compound & system & theory & remark & solute-induced increase in specific grain boundary resistance [fΩ m²] & resistance-area product [fΩ m²] & average reflection probability R [%] & area-normalized Landauer conductance [×10¹⁵ S/m²] \\
\hline
S at the Σ3 (111)[1$\bar{1}$0] STGB in bcc W & interstitial, 5.75 solute atoms per nm² & PBEsol+SOC + Landauer transport & the same calculation in r2SCAN missed its lab check on pure metals' clean boundaries; the solute changed the boundary's structure; the functionals differ widely on the added resistance; may not be converged & 0.49 & 1.94 & 60.6 & 0.3130 \\
fcc Ir Σ3(112)[1$\bar{1}$0] symmetric tilt GB with Zn solute & substituting for Ir, 1.38 solute atoms per nm² & LAK + Landauer transport & the same calculation in r2SCAN missed its lab check on pure metals' clean boundaries; may not be converged & 0.11 & 0.713 & 58.3 & 0.8174 \\
P at the Σ9 (114)[1-10] symmetric tilt grain boundary in fcc Rh & substituting for Rh, 3.26 solute atoms per nm² & LAK + Landauer transport & the same calculation in r2SCAN missed its lab check on pure metals' clean boundaries; the solute changed the boundary's structure; may not be converged & 0.148 & 0.547 & 56.7 & 1.036 \\
substitutional B on the Si sublattice at the Σ9 (221)[1$\bar{1}$0] symmetric tilt boundary in fluorite CoSi$_{2}$ & 2.36 solute atoms per nm² & PBEsol + Landauer transport & the same calculation in r2SCAN missed its lab check on pure metals' clean boundaries; may not be converged & -0.050 & 1.85 & 60.2 & 0.3261 \\
magnesium substituting for Al at the (211) twin boundary in θ-CuAl$_{2}$ & 2.71 solute atoms per nm² & LAK + Landauer transport & the same calculation in r2SCAN missed its lab check on pure metals' clean boundaries; may include another fault beside the boundary; may not be converged & 0.124 & 1.07 & 50.0 & 0.4664 \\
interstitial F at the Σ3 (112)[1-10] symmetric tilt grain boundary in L12 Al3Sc & 0.61 solute atoms per nm² & LAK + Landauer transport & the same calculation in r2SCAN missed its lab check on pure metals' clean boundaries; may not be converged & -0.020 & 1.75 & 49.6 & 0.2830 \\
F at the (114)[1$\bar{1}$0] Σ9 STGB of fcc Cu & substituting for Cu, 0.92 solute atoms per nm² & PBEsol + Landauer transport & the same calculation in r2SCAN missed its lab check on pure metals' clean boundaries; a lower structure may exist; may not be converged & 0.055 & 0.173 & 16.4 & 0.9492 \\
Ni substituting for Al at the Σ7 (321)[-111] symmetric tilt grain boundary in CsCl-type RuAl & 3.0 solute atoms per nm² & r2SCAN + Landauer transport & this method missed its lab check on pure metals' clean boundaries; may not be converged & 0.21 & 1.33 & 64.5 & 0.4858 \\